gaseous Te(SMe)2, name: bis(methanethiolato)tellurium | ωB97M-V//ωB97X-D3(BJ) | change in the cation's energy on relaxing from the neutral's geometry: -0.36 eV
gaseous BCl2(NSi2H6), name: dichloro(disilylamino)borane | ωB97M-V//ωB97X-D3(BJ) | change in the cation's energy on relaxing from the neutral's geometry: -0.65 eV
gaseous TaCl4(dmp), name: tetrachloro(3-dimethylaminopropyl)tantalum | ωB97M-V//ωB97X-D3(BJ) (remark: the ion is at best metastable) | change in the cation's energy on relaxing from the neutral's geometry: -1.16 eV
gaseous SnCl4(NHMe2), name: tetrachloro(dimethylamine)tin | ωB97M-V//ωB97X-D3(BJ) | change in the cation's energy on relaxing from the neutral's geometry (the cation is in loosely held pieces): -2.00 eV | change in the anion's energy on relaxing from the neutral's geometry: -1.24 eV
gaseous BeH2, name: beryllium dihydride | ωB97M-V//ωB97X-D3(BJ) | change in the cation's energy on relaxing from the neutral's geometry (the cation is in loosely held pieces): -1.42 eV
gaseous BiH2, name: bismuth dihydride | ωB97M-V//ωB97X-D3(BJ) | change in the cation's energy on relaxing from the neutral's geometry: 0.00 eV | change in the anion's energy on relaxing from the neutral's geometry: -0.01 eV
gaseous HfH3, name: hafnium trihydride | ωB97M-V//ωB97X-D3(BJ) | change in the cation's energy on relaxing from the neutral's geometry: -0.44 eV
gaseous TaCl5(NMe3), name: pentachloro(trimethylamine)tantalum | ωB97M-V//ωB97X-D3(BJ) | change in the cation's energy on relaxing from the neutral's geometry (the cation is in loosely held pieces): -1.99 eV | change in the anion's energy on relaxing from the neutral's geometry: -0.31 eV
gaseous SnBrI2, name: bromodiiodotin | ωB97M-V//ωB97X-D3(BJ) | change in the cation's energy on relaxing from the neutral's geometry: -0.76 eV | change in the anion's energy on relaxing from the neutral's geometry: -0.74 eV
gaseous BMe2Br, name: bromodimethylborane | ωB97M-V//ωB97X-D3(BJ) | change in the cation's energy on relaxing from the neutral's geometry: -0.11 eV
gaseous BH2(NH2), name: aminoborane | ωB97M-V//ωB97X-D3(BJ) | change in the cation's energy on relaxing from the neutral's geometry: -0.79 eV
gaseous SiMe2(NHMe), name: dimethyl(methylamido)silicon | ωB97M-V//ωB97X-D3(BJ) | change in the cation's energy on relaxing from the neutral's geometry: -1.14 eV | change in the anion's energy on relaxing from the neutral's geometry: -0.61 eV
gaseous Ni(CNMe), name: (methyl isocyanide)nickel | ωB97M-V//ωB97X-D3(BJ) | change in the cation's energy on relaxing from the neutral's geometry: -0.28 eV
gaseous LaMe3, name: trimethyllanthanum | ωB97M-V//ωB97X-D3(BJ) | change in the cation's energy on relaxing from the neutral's geometry: -0.92 eV | change in the anion's energy on relaxing from the neutral's geometry: -0.03 eV
gaseous MoO2(Me-amd)2, name: bis(N,N'-dimethylacetamidinato)dioxomolybdenum | ωB97M-V//ωB97X-D3(BJ) | change in the cation's energy on relaxing from the neutral's geometry: -0.38 eV
gaseous HfCl(OH)3, name: chlorotrihydroxohafnium | ωB97M-V//ωB97X-D3(BJ) | change in the cation's energy on relaxing from the neutral's geometry: -0.62 eV
gaseous In(OAc)3, name: tris(acetato)indium | ωB97M-V//ωB97X-D3(BJ) | change in the cation's energy on relaxing from the neutral's geometry (the cation is rearranged): -0.97 eV
gaseous ICl3, name: iodine trichloride | ωB97M-V//ωB97X-D3(BJ) | change in the cation's energy on relaxing from the neutral's geometry (the cation is rearranged): -0.75 eV | change in the anion's energy on relaxing from the neutral's geometry: -1.22 eV
gaseous BH(NMe2), name: (dimethylamido)hydridoboron | ωB97M-V//ωB97X-D3(BJ) | change in the cation's energy on relaxing from the neutral's geometry: -1.19 eV
gaseous HfCl3Br, name: bromotrichlorohafnium | ωB97M-V//ωB97X-D3(BJ) | change in the cation's energy on relaxing from the neutral's geometry: -0.50 eV | change in the anion's energy on relaxing from the neutral's geometry: -0.60 eV
gaseous BMe(OMe), name: methoxo(methyl)boron | ωB97M-V//ωB97X-D3(BJ) | change in the cation's energy on relaxing from the neutral's geometry: -1.70 eV
gaseous SiF(SH), name: fluoro(sulfanyl)silicon | ωB97M-V//ωB97X-D3(BJ) | change in the cation's energy on relaxing from the neutral's geometry: -0.26 eV | change in the anion's energy on relaxing from the neutral's geometry: -0.27 eV
gaseous Rh(CO)4, name: tetracarbonylrhodium | ωB97M-V//ωB97X-D3(BJ) | change in the cation's energy on relaxing from the neutral's geometry: -0.99 eV | change in the anion's energy on relaxing from the neutral's geometry: -0.66 eV
gaseous Ge(OEt)4, name: tetraethoxygermane | ωB97M-V//ωB97X-D3(BJ) | change in the cation's energy on relaxing from the neutral's geometry: -0.76 eV
gaseous In(iPr)2, name: diisopropylindium | ωB97M-V//ωB97X-D3(BJ) | change in the cation's energy on relaxing from the neutral's geometry: -0.90 eV | change in the anion's energy on relaxing from the neutral's geometry: -0.39 eV
gaseous TeI2, name: tellurium diiodide | ωB97M-V//ωB97X-D3(BJ) | change in the cation's energy on relaxing from the neutral's geometry: 0.00 eV | change in the anion's energy on relaxing from the neutral's geometry: -1.23 eV
gaseous SnMe2(NH2), name: amidodimethyltin | ωB97M-V//ωB97X-D3(BJ) | change in the cation's energy on relaxing from the neutral's geometry: -0.98 eV | change in the anion's energy on relaxing from the neutral's geometry: -0.61 eV
gaseous PdCl2(PMe3), name: dichloro(trimethylphosphine)palladium | ωB97M-V//ωB97X-D3(BJ) | change in the cation's energy on relaxing from the neutral's geometry: -0.20 eV | change in the anion's energy on relaxing from the neutral's geometry: -0.57 eV
gaseous Ge(O)H2, name: dihydridooxogermanium | ωB97M-V//ωB97X-D3(BJ) (remark: the ion is at best metastable) | change in the cation's energy on relaxing from the neutral's geometry: -0.28 eV
gaseous SiH2(OMe)2, name: dimethoxysilane | ωB97M-V//ωB97X-D3(BJ) | change in the cation's energy on relaxing from the neutral's geometry: -0.64 eV
gaseous InMeF(dmp), name: (3-dimethylaminopropyl)fluoro(methyl)indium | ωB97M-V//ωB97X-D3(BJ) | change in the cation's energy on relaxing from the neutral's geometry: -1.03 eV
gaseous FeI(CO)4, name: tetracarbonyliodoiron | ωB97M-V//ωB97X-D3(BJ) | change in the cation's energy on relaxing from the neutral's geometry: -0.22 eV | change in the anion's energy on relaxing from the neutral's geometry: -0.60 eV